C2KLaO6 (#8), +3% isotropic strain within the (001) plane by DFT (PBEsol) => strain energy E_s 5.385 meV/atom, ⟨σ_∥⟩ (tension positive) 2.308 GPa
beta-cristobalite O2Si (#227), -1.2% strain applied along the [001] axis by Vashishta (force field) => strain energy E_s 0.309 meV/atom, stress along the uniaxial loading direction (positive for tension) -0.440 GPa
MoFeNi2P2 (molybdenum iron nickel phosphide) (#38), +2% isotropic strain within the (001) plane by SevenNet-0 (machine-learned potential) => strain energy E_s 6.822 meV/atom, ⟨σ_∥⟩ (tension positive) 4.614 GPa
Ba2TiVS6 (barium titanium vanadium sulfide) (#164), +0.75% strain applied along the [11-20] axis by PET-OMAD-S (machine-learned potential) => strain energy E_s 0.264 meV/atom, stress along the uniaxial loading direction (positive for tension) 0.517 GPa
K2ReCl3Br3 (R3m), +3% shear strain between [0001] and [1-100] by MACE-MPA-0 (machine-learned potential) => strain energy E_s -2.436 meV/atom, shear stress component 0.217 GPa
GaAlNP (Pmm2), +1% uniaxial strain along [100], other dimensions held by DFT-LDA (remark: doubtful: it includes the strain energy of another functional's geometry) => strain energy E_s 6.828 meV/atom
ordered Sn0.5Si0.5C (#186), +0.75% strain applied along the [11-20] axis by SevenNet-l3i5 (machine-learned potential) => strain energy E_s 0.527 meV/atom, stress along the uniaxial loading direction (positive for tension) 1.695 GPa
GeS4Sb2 (#160), +4.5% strain applied along the [11-20] axis by DFT-LDA => strain energy E_s 9.740 meV/atom, stress along the uniaxial loading direction (positive for tension) 3.087 GPa
ordered In0.75Ga0.25Se (#156), +1% strain applied along the [1-100] axis by PBE+D3(BJ) => strain energy E_s 0.528 meV/atom, stress along the uniaxial loading direction (positive for tension) 0.611 GPa
Zn2SnSiO6 (R3), +2.4% biaxial strain in the (0001) plane by DFT (PBEsol) => strain energy E_s 14.69 meV/atom, ⟨σ_∥⟩ (tension positive) 9.680 GPa
B13C2 (#166), +1.5% isotropic strain within the (10-10) plane by MACE-MPA-0 (machine-learned potential) => strain energy E_s 3.869 meV/atom, ⟨σ_∥⟩ (tension positive) 5.615 GPa
CaAgAs (calcium silver arsenide) (#189), +1.6% isotropic strain within the (0001) plane by PET-MAD-S 1.6 (machine-learned potential) => strain energy E_s 4.039 meV/atom, ⟨σ_∥⟩ (tension positive) 1.823 GPa
ZrCo6Ge6 (P6/mmm), +6.75% shear strain between [0001] and [1-100] by PET-OMAD-S (machine-learned potential) => strain energy E_s 14.24 meV/atom, shear stress component 5.273 GPa
Sr2RuNbO6 (strontium ruthenium niobium oxide) (#123), +1.6% isotropic strain within the (110) plane by SevenNet-0 (machine-learned potential) => strain energy E_s 4.932 meV/atom, ⟨σ_∥⟩ (tension positive) 3.689 GPa
ordered Zn0.5Cd0.5Se0.5Te0.5 (#25), -2% strain applied along the [010] axis by Stillinger-Weber (force field) => strain energy E_s 2.263 meV/atom, stress along the uniaxial loading direction (positive for tension) -1.312 GPa
Li3Bi intermetallic (#194), +2.4% strain applied along the [11-20] axis by vdW-DF-C09 => strain energy E_s 2.395 meV/atom, stress along the uniaxial loading direction (positive for tension) 1.394 GPa
LaNdO3 (P3m1), +1% biaxial strain in the (0001) plane, other dimensions held by SevenNet-0+D3(BJ) (machine-learned potential) => strain energy E_s 3.062 meV/atom, ⟨σ_∥⟩ (tension positive) 3.027 GPa
BaClP (#9), -1% isotropic strain within the (001) plane by PET-OMAD-S (machine-learned potential) => strain energy E_s 0.850 meV/atom, ⟨σ_∥⟩ (tension positive) -0.466 GPa
cubic O3SrTi (#221), +2.4% strain applied along the [111] axis by SevenNet-l3i5+D3(BJ) (machine-learned potential) => strain energy E_s 5.320 meV/atom, stress along the uniaxial loading direction (positive for tension) 5.887 GPa
ordered Ga0.75Al0.25N (#6), +4.5% [010]/[001] shear strain by MACE-MPA-0 (machine-learned potential) => strain energy E_s 7.469 meV/atom, shear stress component 4.673 GPa
stannite-type Cu2HgSe4Sn, +1.5% [100]/[001] shear strain by PET-MAD-S 1.6 (machine-learned potential) => strain energy E_s 0.381 meV/atom, shear stress component 0.376 GPa
As2In3P (#25), ε_biax = +2% in the (001) plane, all other strains zero by MACE-MPA-0 (machine-learned potential) => strain energy E_s 8.544 meV/atom, ⟨σ_∥⟩ (tension positive) 2.288 GPa
rock-salt ErS, uniaxially strained by +2.4% along [001], zero transverse strain by MACE-MPA-0 (machine-learned potential) (remark: not the ground state) => strain energy E_s 7.631 meV/atom, stress along the uniaxial loading direction (positive for tension) 4.759 GPa
wurtzite GaN (#186), -2% strain applied along the [1-100] axis by DFT (PBEsol) => strain energy E_s 4.174 meV/atom, stress along the uniaxial loading direction (positive for tension) -5.776 GPa